DFT results

We ran HSE06 hybrid DFT on tetragonal Ir₂RhCu (No. 99) and found that its DOS within ~0.2 eV of EF is 0.526 states/eV per atom and its average electron speed at the Fermi level is 6.003 10⁵ m/s.
When trigonal MgAgInSn (No. 156) (keeping the MgPdInSn lattice) is calculated with r2SCAN meta-GGA, the DOS within ~0.2 eV of EF is 0.269 states/eV per atom, the average electron speed at the Fermi level is 9.274 10⁵ m/s, the unscreened plasma energy averaged over polarisation directions is 5.566 eV, the intraband plasma frequency ωp (E ∥ ab) is 5.700 eV, the free-carrier plasma energy in the c direction is 5.290 eV and the direction-averaged ρλ is 16.89 10⁻¹⁶ Ω m².